First-principles data

* FeCo3B4 in Pm, -2.25% uniaxial strain along [010]: PBEsol+DMFT theoretical energy band gap 0.00 eV
* simple cubic elemental phosphorus: SCAN+rVV10 DOS within ~0.2 eV of E<sub>F</sub> 0.293 states/eV per atom, ⟨v<sub>F</sub>⟩ 16.48 10⁵ m/s
* KH<sub>2</sub>PO<sub>3</sub>S in Cm, no. 8, (001) in-plane biaxial strain of +2%: DFT (PBEsol) (remark: doubtful) orientationally averaged effective hole mass (harmonic average) 7.113 mₑ
* Pd<sub>2</sub>CrTe<sub>4</sub> in C2/m, no. 12, collinear uudd ordering: OFR2 magnetic moment 0.00 μ_B/atom
* Ti3GeN2 in P63/mmc, -2.25% biaxial strain in the (11-20) plane: MACE-MPA-0 (machine-learned potential) V/N 11.4 Å^3/atom
* 4H-carborundum, +3% shear, axes [1-100] and [11-20]: HSE06 hybrid DFT m<sub>e</sub>* 0.34 mₑ [measured: unstrained SiC (4H, P63mc): electron mass 0.36 m_e (conductivity)]
* Mg<sub>5</sub>Pt<sub>3</sub> in Cmmm, no. 65: LAK (remark: doubtful: it includes the strain energy of another functional's geometry) formation energy per atom -0.74 eV/atom
* FeSbTe in P21/c: HSE06 hybrid DFT lattice constant a 6.431 Å, length of lattice vector b 6.345 Å, c-axis length 6.452 Å, volumetric mass density 8.499 g/cm3, mean nearest-neighbour distance 2.506 Å, conventional-cell β 115.0 degrees [measured: density 7.97 g/cm³ (arsenopyrite type, 298 K, X-ray density)]